β-ZrF<sub>4</sub>(100) with one added ZrF<sub>4</sub> unit, reaction Zr(NMe2)3* + F* + HNMe2(g) → Zr(NMe2)4* + HF(g) at the added Zr atom (originally bonded to 6 F), 1.54 nm^2 surface supercell by HSE06-D3(BJ)//r2SCAN+rVV10 (remark: not checked against measurements; a state may be metastable) => reaction energy of the ligand's uptake 1.63 eV